DFT results

Task: estimate the DFT (r2SCAN) result for CaPdPt2 (R-3m).
Answer: color coordinate L* 84, CIELAB red-green coordinate a* -2, CIELAB b* 8 and chroma (C*ab) 8